1. Σ3(441)/(225)[1-10] asymmetric tilt boundary of body-centered cubic tantalum: r2SCAN (remark: not checked against measurements) perfect-crystal cleavage energy for the planes of the boundary 5.69 J/m2
2. short-circuited W(110)/Pca2_1-Hf0.5Zr0.5O2(001)/W(110) heterostructure, 8 cation planes thick, ordered alloy, bcc W strained to fit the film, single domain, polarization counted from cubic fluorite, with Si in place of all the outermost cations at its top interface, polarized away from the top interface: r²SCAN+rVV10 (remark: not checked against measurements; an interface reacted) film-center-to-bulk ratio of out-of-plane polarization 102 %
3. amorphous InGaZnO4 generated with a cooling rate of 270 K/ps, O atom (bonded to 1 Ga and 3 Zn; 3.58 Å from the defect) at interstitial H (charge +1; as a hydroxyl; nearest metals Zn at 2.6 Å, Ga at 2.7 Å, In at 2.7 Å, Zn at 2.7 Å and Zn at 2.8 Å): r2SCAN (remark: such values missed their lab check; a learned potential made the glass) NQCC C_Q for ¹⁷O -4.21 MHz, EFG asymmetry parameter η 0.38
4. an isolated pair of neutral Ni and Cu atoms, lowest electronic state found, classical scattering by the repulsive part of the potential, Ni striking Cu at rest, by laboratory energy: scalar-relativistic r²SCAN (remark: not checked against measurements) elastic stopping cross section at 192 eV 321 eV Å², elastic stopping cross section at 577 eV 607 eV Å², elastic stopping cross section at 1924 eV 1060 eV Å², elastic stopping cross section at 5771 eV 1670 eV Å²
5. amorphous SiO2 with 4.1 OH per nm², C atom (in a molecule with no bond to the surface; bonded to 3 F and C; one of 2 alike) of intact adsorbed hexafluoroacetylacetone (enol), coverage 0.69 per nm²: PBEsol ΔSCF on r²SCAN+rVV10 geometries (remark: its lab check passed, but had no case like this; one small patch, and a learned potential made the glass; the surface is metastable, as it has a lower form) C 1s core-level binding energy (CLBE, from the surface's pre-adsorption vacuum level, aligned to one measured peak) 298.15 eV
6. bare TiN(100) surface, Hf(NO3)4 adsorbed, surface cell area 1.16 nm²: transition-state theory on optB88-vdW//r²SCAN+rVV10 (remark: not checked against measurements; a lower, reacted state exists; the adsorbed molecule has a nearly broken bond) Arrhenius E_a for molecular desorption at 250 °C 5.13 eV, log10 of the molecular desorption rate constant in s⁻¹ at 150 °C -39.8, log10 of the molecular desorption rate constant in s⁻¹ at 250 °C -28.0, log10 of the molecular desorption rate constant in s⁻¹ at 350 °C -20.1, log10 of the molecular desorption rate constant in s⁻¹ at 450 °C -14.5
7. an adlayer of BH on Ru(0001), 1.02 nm² cell: RPBE//rev-vdW-DF2 ΔE_f per adsorbate at 1.0 nm^-2 vs. BH3(g) and H2(g), mean -1.38 eV, ΔE_f per adsorbate at 5.9 nm^-2 vs. BH3(g) and H2(g), mean -1.73 eV, ΔE_f per adsorbate at 11.8 nm^-2 vs. BH3(g) and H2(g), mean -1.56 eV, ΔE_f per adsorbate at 15.7 nm^-2 vs. BH3(g) and H2(g), mean -1.43 eV, ΔE_f per adsorbate at 16.7 nm^-2 vs. BH3(g) and H2(g), mean -1.40 eV, ΔE_f per adsorbate at 17.7 nm^-2 vs. BH3(g) and H2(g), mean -1.38 eV
8. coincidence interface of Cu(111) with bcc Ta(110), 14:10 interface supercell, azimuthal rotation 10.2°, misfit strain of 3.1% and -2.7% taken up by Ta: r²SCAN+rVV10 (remark: not checked against measurements; an idealized interface) work of cleavage in Cu, interfacial layer retained at the interface 3.69 J/m2